{"formula": "ZrCl4(ads) on clean Ni(100)", "case": "coverage 1.04 per nm², intact", "xc": "r2SCAN+rVV10", "remark": "this method missed its lab check", "adsorption energy (negative if bound) [eV]": -3.41}
{"formula": "(CH3)3CNH2 adsorbed on a Ru(0001) slab already carrying 1.9 chd per nm²", "case": "1.59 nm² cell, chd: 1,3-cyclohexadiene", "xc": "optB88-vdW//rev-vdW-DF2", "remark": "the same calculation in rev-vdW-DF2 missed its lab check on clean surfaces", "adsorption energy (negative if bound) [eV]": -1.25}
{"formula": "MoI4 on Si-terminated tetragonal MoSi2(112) with 8.1 preadsorbed Cl atoms per nm²", "case": "1.24 nm² cell", "xc": "rev-vdW-DF2", "remark": "this method missed its lab check on clean surfaces; the surface itself rearranges; it may split as it lands; the layer has a lower arrangement that the search missed; may include a further rebuilding of the surface", "adsorption energy (negative if bound) [eV]": -0.58}
{"formula": "SiHCl3 adsorbed on Si-terminated tetragonal WSi2(112) precovered with 9.6 CO per nm²", "case": "1.24 nm² cell", "xc": "r2SCAN+rVV10//rev-vdW-DF2", "remark": "the same calculation in rev-vdW-DF2 missed its lab check on clean surfaces; the surface itself rearranges; the layer rearranges into a lower form than its reference; the layer has a lower arrangement that the search missed; the search may have missed a lower arrangement of the layer; may include a further rebuilding of the surface; the layer is metastable", "adsorption energy (negative if bound) [eV]": -0.48, "change in adsorption energy from the clean surface (positive if weaker) [eV]": -0.07}
{"formula": "HCl on hydrogen-covered, Al-terminated θ-CuAl2(001) (H coverage 19.2 nm⁻²)", "case": "1.46 nm² cell", "xc": "optB88-vdW//rev-vdW-DF2", "remark": "the same calculation in rev-vdW-DF2 missed its lab check on clean surfaces", "adsorption energy (negative if bound) [eV]": -0.20}
{"formula": "Pt(CH2CHCH2)2 adsorbed on Si-terminated PtSi(011) (axes b < a < c) precovered with 3.8 N(CH3)2 per nm²", "case": "1.58 nm² cell", "xc": "optB88-vdW//rev-vdW-DF2", "remark": "the same calculation in rev-vdW-DF2 missed its lab check on clean surfaces", "adsorption energy (negative if bound) [eV]": -2.01}
{"formula": "CH4 adsorbed on Ir(100)", "xc": "rev-vdW-DF2", "remark": "this method missed its lab check", "adsorption energy (negative if bound) [eV]": -0.14}
{"formula": "PH3 on chlorinated α-Al2O3(0001) exposing 5.1 terminal Cl and 5.1 bridging OH per 100 Å²", "case": "coverage 0.73 per nm², intact", "xc": "ωB97M-V//r2SCAN+rVV10", "remark": "not checked against measurements", "adsorption energy (negative if bound) [eV]": -0.42}
{"formula": "MoO2I2 adsorbed on Mo(321) precovered with 16.2 B per nm²", "case": "1.11 nm² cell", "xc": "rev-vdW-DF2", "remark": "this method missed its lab check on clean surfaces; it may split as it lands; the search may have missed a lower arrangement of the layer", "adsorption energy (negative if bound) [eV]": -3.73}
{"formula": "H2Se/m-HfO2(-111) (clean surface)", "case": "coverage 0.76 per nm², intact", "xc": "rev-vdW-DF2//r2SCAN+rVV10", "remark": "not checked against measurements; at best metastable, as a reacted form is lower in r2SCAN+rVV10", "adsorption energy (negative if bound) [eV]": -0.59}
{"formula": "CH3I adsorbed on Al-terminated Ni2Al3(10-11)", "xc": "r2SCAN+rVV10//rev-vdW-DF2", "remark": "the same calculation in rev-vdW-DF2 missed its lab check", "adsorption energy (negative if bound) [eV]": -0.65, "formation energy (against CH4(g), HI(g) and H2(g)) [eV]": 0.08}
{"formula": "CH3CH2OH on Rh(111) with 1.9 preadsorbed MeCp ligands per nm²", "case": "1.57 nm² cell", "xc": "r2SCAN+rVV10//rev-vdW-DF2", "remark": "the same calculation in rev-vdW-DF2 missed its lab check on clean surfaces; the slab's lower magnetic state isn't used", "adsorption energy (negative if bound) [eV]": -0.79}
{"formula": "HNMe2 adsorbed on bare Si(111), with adatoms and rest atoms (2×2)", "case": "coverage 0.65 per nm², intact", "xc": "HSE06-D3//r2SCAN+rVV10", "remark": "the same calculation in r2SCAN+rVV10 missed its lab check", "adsorption energy (negative if bound) [eV]": -1.46}
{"formula": "Al/Ru-terminated RuAl(110) with adsorbed Al(CH3)2Cl", "xc": "rev-vdW-DF2", "remark": "this method missed its lab check; some starts fell apart, so it may be short-lived", "adsorption energy (negative if bound) [eV]": -1.94, "formation energy (against Al(s), CH4(g), HCl(g) and H2(g)) [eV]": -1.79}
{"formula": "Ni(CH2CHCH2)2 adsorbed on Si-terminated NiSi2(111) precovered with 7.8 Cl per nm²", "case": "1.15 nm² cell", "xc": "rev-vdW-DF2", "remark": "this method missed its lab check on clean surfaces; it may split as it lands", "adsorption energy (negative if bound) [eV]": -0.59}
{"formula": "GaEt3 adsorbed on bare GaAs(110)", "case": "coverage 0.74 per nm², intact", "xc": "rev-vdW-DF2//r2SCAN+rVV10", "remark": "the same calculation in r2SCAN+rVV10 missed its lab check; at best metastable, as a reacted form is lower in r2SCAN+rVV10", "adsorption energy (negative if bound) [eV]": -1.03}
{"formula": "adsorbed CH3NC(CH3)NCH2 on Al-terminated NiAl(100)", "xc": "RPBE//rev-vdW-DF2", "remark": "the same calculation in rev-vdW-DF2 missed its lab check", "adsorption energy (negative if bound) [eV]": -3.00, "formation energy (against CH4(g), NH3(g) and H2(g)) [eV]": 3.78}
{"formula": "SiH2(NHtBu)2 adsorbed on GaN(0001), with OH on three in four of the top Ga atoms and H2O on the rest", "case": "coverage 0.95 per nm², intact", "xc": "rev-vdW-DF2//r2SCAN+rVV10", "remark": "not checked against measurements; the slab has an unscreened polarization field; the surface is metastable, as it has a lower form", "adsorption energy (negative if bound) [eV]": -0.76}
{"formula": "MeOH adsorbed on TiN(111), with a full layer of F in the places of the next N", "case": "coverage 1.08 per nm², intact", "xc": "vdW-DF2", "remark": "not checked against measurements; an idealized termination", "adsorption energy (negative if bound) [eV]": -0.22}
{"formula": "Sc(N(CH3)2)3 adsorbed on Al/Sc-terminated Al3Sc(111) precovered with 15.3 Al per nm²", "case": "2.03 nm² cell", "xc": "r2SCAN+rVV10//rev-vdW-DF2", "remark": "the same calculation in rev-vdW-DF2 missed its lab check on clean surfaces; the surface itself rearranges; an adsorbed state may be short-lived", "adsorption energy (negative if bound) [eV]": -4.56, "change in adsorption energy from the clean surface (positive if weaker) [eV]": -1.63}
{"formula": "Si(OEt)4 adsorbed on fluorinated β-Ga2O3(010), with 2.9 terminal F and 8.7 bridging F per nm²", "case": "coverage 0.73 per nm², intact", "xc": "HSE06-D3//r2SCAN+rVV10", "remark": "not checked against measurements; the surface is metastable, as it has a lower form", "adsorption energy (negative if bound) [eV]": -2.20}
{"formula": "SiMe3(NMe2) adsorbed on α-cristobalite SiO2(101) with 4.9 Cl per nm²", "case": "coverage 0.61 per nm², intact", "xc": "ωB97M-V//r2SCAN+rVV10", "remark": "not checked against measurements", "adsorption energy (negative if bound) [eV]": -0.46}
{"formula": "atomic I adsorbed on Ni-terminated δ-Ni2Si(100) (axes b < a < c) precovered with 5.7 I per nm²", "case": "1.05 nm² cell", "xc": "rev-vdW-DF2", "remark": "this method missed its lab check on clean surfaces", "adsorption energy (negative if bound) [eV]": -2.29, "change in adsorption energy from the clean surface (positive if weaker) [eV]": 0.82}
{"formula": "Si/Ti-terminated Ti5Si3(0001) with adsorbed SiI3N(CH3)2", "xc": "optB88-vdW//rev-vdW-DF2", "remark": "the same calculation in rev-vdW-DF2 missed its lab check; the program warned about an electronic state", "adsorption energy (negative if bound) [eV]": -2.04, "formation energy (against CH4(g), NH3(g), SiH4(g), HI(g) and H2(g)) [eV]": -2.80}